r2SCAN+rVV10 predicts that trigonal LiYbAu₂P₂ (space group P3̄m1) has a formation enthalpy of -0.74 eV/atom.
GGA-PBEsol gives rhombohedral Ag₄Co₃IrTe₈ (space group R3̄m) a formation enthalpy of -0.02 eV/atom.
r²SCAN predicts that tetragonal YbCuIn₅ (space group P4/mmm) has a formation enthalpy of -0.31 eV/atom.
r²SCAN gives orthorhombic HfMoTa₂Si₄ (space group Pmmm) a formation enthalpy of -0.21 eV/atom.